Computed values

SnVPtS₆ (space group Cm) | PET-OMat-S (machine-learned potential) (remark: doubtful: it includes the strain energy of another functional's geometry) | mixing energy relative to SnPt₂S₆ and SnV₂S₆ in the C2/m structure: 51.49 meV/atom